Calculated properties

- Hg4CdSe5 (I-4m2): r2SCAN+rVV10 volume-normalised absorption cross-section of a small spherical particle in water over 400–700 nm 11 μm²/μm³, volume-normalised absorption cross-section of a small spherical particle in water over 700–1350 nm 3.0 μm²/μm³
- thorium iron germanide ThFe2Ge2 (I4/mmm, no. 139): DFT (r2SCAN) volume-normalised absorption cross-section of a small spherical particle in water over 400–700 nm 15 μm²/μm³, volume-normalised absorption cross-section of a small spherical particle in water over 700–1350 nm 5.1 μm²/μm³
- Ca2Cu4AgGa3 (P-4m2): DFT (r2SCAN) volume-normalised absorption cross-section of a small spherical particle in water over 400–700 nm 31 μm²/μm³, volume-normalised absorption cross-section of a small spherical particle in water over 700–1350 nm 2.9 μm²/μm³
- ordered Ba0.25Ca0.75Al2 (P3m1, no. 156): DFT (r2SCAN) volume-normalised absorption cross-section of a small spherical particle in water over 400–700 nm 15 μm²/μm³, volume-normalised absorption cross-section of a small spherical particle in water over 700–1350 nm 4.9 μm²/μm³